First-principles data

Formula & Functional & Remark & log10 k_fwd (s⁻¹) at 200 °C & log10 k_fwd (s⁻¹) at 300 °C & log10 k_fwd (s⁻¹) at 400 °C & log10 of the reverse reaction rate per site in s⁻¹ at unit coverages and 300 °C \\
\hline
reaction Mo(CH2CHCH2)(Cp)* → Mo(Cp)* + CH2CHCH2* on Mo(321) & harmonic transition-state theory on optB88-vdW//rev-vdW-DF2 & the same calculation in rev-vdW-DF2 missed its lab check on barriers & 2.8 & 4.8 & 6.2 & 3.3 \\